First-principles data

β-CSi, Ca on the C site (Ca_C), q = +3, spin 1/2, with off-center relaxation of Ca, defects at 1×10²⁶ m⁻³, phonon-electron scattering omitted; HSE06 (partly with r2SCAN force constants) + T-matrix and Boltzmann transport (remark: the same calculation in r2SCAN missed its lab check on dopants that give free carriers; leaves out scattering by the defect's spin or reorientation; may not be converged in the phonon mesh; from a small supercell, whose images affect the defect strongly); κL (300 K, defect mass perturbation only) 357 W/(m K)
gas-phase ion-pair formation e⁻ + Ir(acac)(cod) → Ir(acac)⁻ + cod⁺ + e⁻, acac: acetylacetonato, cod: 1,5-cyclooctadiene; ωB97M-V//ωB97X-D3(BJ) (remark: not checked against measurements; a ground state's spin is unsure); reaction threshold energy from thermochemistry at 0 K 12.85 eV
amorphous InGaZnO4, In atom (with a share of the trapped electrons; neighbours O at 2.07, 2.19, 2.37, 2.37 and 2.46 Å; nearest metal Zn at 2.71 Å; 2.0 Å from the defect) at an O vacancy (charge 0; the missing O was bonded to 1 In and 3 Zn; nearest metals Zn at 1.7 Å, Zn at 1.9 Å, In at 2.0 Å, Zn at 2.5 Å and Ga at 3.5 Å); HSE06 ΔSCF on r2SCAN geometries (remark: not checked against measurements; a learned potential made the glass; it may ionize in a larger cell); In 3d BE shift vs. mean In BE of the defect-free film -0.94 eV
monoclinic HfO2 (P21/c), In on Hf's site; HSE06 (remark: a charge may not be stable; the host's gap may be too narrow; not checked against measurements); double donor level (+/2+) above Ev 0.21 eV; double donor level (+/2+) below Ec 5.47 eV
clean W(110), isopropoxodimethylaluminium adsorbed on a full inhibitor layer of aniline (bound by aniline → C6H6N* + ½ H2; 2.0 per nm²), less one molecule per cell,, 1.48 nm² surface unit cell; transition-state theory on rev-vdW-DF2//r2SCAN+rVV10 (remark: not checked against measurements; with estimated vibrations); Arrhenius Ea for molecular desorption at 250 °C 2.31 eV; common logarithm of k_des in s⁻¹ for the molecularly adsorbed species leaving intact at 150 °C -7.6; common logarithm of k_des in s⁻¹ for the molecularly adsorbed species leaving intact at 250 °C -2.3; common logarithm of k_des in s⁻¹ for the molecularly adsorbed species leaving intact at 350 °C 1.2
cubic CoSi2(100) slab (Fm-3m), fluorite-type structure, 15.9 Å slab, with a stepped cut in a cell of 5.31 × 5.31 Å, for the Si atom 1.23 Å below the outermost atom; r2SCAN (remark: r2SCAN probably overstates the clean faces' magnetism); partial charge from Bader analysis 0.36 e; minimum Si-Co distance 2.278 Å; atomic moment μat 0.00 μ_B
clean Co(0001), MoO2Cl2 adsorbed on a full inhibitor layer of acetic acid (bound by AcOH → C2H3O2* + ½ H2; 6.8 per nm²), less one molecule per cell,, 1.47 nm² surface unit cell; r2SCAN+rVV10 (remark: the inhibitors move aside, over an unknown barrier); minimum interatomic distance between O of the adsorbed molecule and Co of the substrate surface 1.95 Å; minimum interatomic distance between Mo of the adsorbed molecule and Co of the substrate surface 2.60 Å; vertical distance of the precursor's Mo above the undisturbed layer's highest heavy atom -1.6 Å; Bader charge of the adsorbate -0.89 e
clean TiN(100) surface, reaction [C2F3O2]* + Ru(tmm)(CO)3 → [C2F3O2]Ru(tmm)(CO)2* + CO (Ru(tmm)(CO)3 = tricarbonyl(trimethylenemethane)ruthenium) at a full inhibitor layer of CF3COOH (bound by CF3COOH → C2O2F3* + ½ H2; 5.6 per nm²), less one molecule per cell,, supercell area 1.78 nm², p_gas = 10 Pa; transition-state theory on r2SCAN+rVV10 (remark: not checked against measurements; from a constrained structure, not a true saddle; its electronic state is in doubt; the final products' energy is unknown; with estimated vibrations); log10 of the site-normalized net reaction rate in s⁻¹ at 150 °C, with competing channels neglected -56.2; log10 of the site-normalized net reaction rate in s⁻¹ at 250 °C, with competing channels neglected -45.9; log10 of the site-normalized net reaction rate in s⁻¹ at 350 °C, with competing channels neglected -38.9